Computed values

| Formula | Symmetry | Theory | Volume per atom [A^3/atom] |
|---|---|---|---|
| Cd2GeTe4 | I-42m, no. 121 | HSE06 hybrid DFT | 35.7 |